DFT results

crystal; case; theory; remark; result
bare ruthenium(0001); "reaction AlEt3 → AlEt2* + Et* (AlEt3 = triethylaluminium) at a full inhibitor layer of aniline (bound by aniline → C6H6N* + ½ H2; 1.9 per nm²), less one molecule per cell,, in-plane cell area 1.57 nm², pressure of the gas 10 Pa"; transition-state theory on optB88-vdW//r²SCAN+rVV10; "not checked against measurements; an unconfirmed saddle; with estimated vibrations"; "log10 of the reverse rate constant in s⁻¹ (250 °C) 11.8; log10 of the forward rate per site in s⁻¹, ignoring the reverse reaction (250 °C) 4.3"
clean TiN(100); "reaction MoCl5 → MoCl4* + Cl* at a full inhibitor layer of 1-hexyne (bound by BuCCH → C6H9* + ½ H2; 5.6 per nm²), less one molecule per cell,, in-plane cell area 1.78 nm², pressure of the gas 10 Pa"; transition-state theory on optB88-vdW//r²SCAN+rVV10; "not checked against measurements; from a constrained structure, not a true saddle; other bonds change too; the inhibitors move aside, over an unknown barrier; the top may be a constrained point on the way into the layer; with estimated vibrations"; log10 of the reverse rate constant in s⁻¹ (400 °C) -6.7